First-principles data

Calculations on B2 ScCd [Pm-3m] with r2SCAN+rVV10 yield a magnetization M of 0.00 Bohr magnetons per atom.
Calculations on MoTe2 [P21/m] with r2SCAN+rVV10 yield a magnetization M of 0.00 Bohr magnetons per atom.
With DFT-r2SCAN, we obtain for Li4Ti11B6O12 [C2/m] a magnetization M of 0.00 Bohr magnetons per atom.
Calculations on Zr2Te3I [P3m1] with rev-vdW-DF2 (remark: the magnetic order is undecided) yield a magnetization M of 0.08 Bohr magnetons per atom.
Calculations on chalcopyrite As<sub>2</sub>SnZn with r2SCAN+rVV10 yield a magnetization M of 0.00 Bohr magnetons per atom.
With DFT-r2SCAN, we obtain for RhSiTa [No. 62] a magnetization M of 0.00 Bohr magnetons per atom.
Calculations on Ca<sub>3</sub>ErGa<sub>2</sub> [No. 31] with DFT-r2SCAN (remark: 4f moments left out) yield a magnetization M of 0.00 Bohr magnetons per atom.
Calculations on MgTc<sub>4</sub>Zr [No. 216] with DFT-r2SCAN yield a magnetization M of 0.00 Bohr magnetons per atom.
Calculations on ScBeZn [Imma] with DFT-PBE yield a magnetization M of 0.00 Bohr magnetons per atom.
Calculations on In<sub>2</sub>ReZr<sub>3</sub> [No. 123] with DFT-PBEsol yield a magnetization M of 0.00 Bohr magnetons per atom.
Calculations on CaHIO [No. 12] with r2SCAN+rVV10 yield a magnetization M of 0.00 Bohr magnetons per atom.
Calculations on C<sub>4</sub>KTl [No. 71] with r2SCAN+rVV10 yield a magnetization M of 0.00 Bohr magnetons per atom.
With rev-vdW-DF2, we obtain for Br<sub>6</sub>CaPd [No. 148] a magnetization M of 0.00 Bohr magnetons per atom.
Calculations on NS [Cmc21] with DFT-r2SCAN yield a magnetization M of 0.00 Bohr magnetons per atom.
Calculations on HfN<sub>2</sub>SeZr [No. 187] with DFT-r2SCAN yield a magnetization M of 0.00 Bohr magnetons per atom.
With DFT-r2SCAN, we obtain for C<sub>5</sub>Nb<sub>4</sub>Sc [No. 139] a magnetization M of 0.00 Bohr magnetons per atom.